Calculated properties

* triclinic Ti2RbO4 (P-1): r2SCAN, with faces that a learned potential relaxed and DFT didn't formation energy of a 5 nm particle, from slabs that a learned potential relaxed and DFT didn't -2.903 eV per atom
* orthorhombic ordered Hf0.5Ti0.5O2 (Pca21): HSE calculated least direct gap 4.64 eV, calculated band gap with spin-orbit coupling 4.64 eV [experiment: Hf0.5Ti0.5O2 (orthorhombic, Pbcn): optical gap = 3.42 eV (nanostructure, nanocrystalline sputtered film, allowed indirect transition, optical transmission)]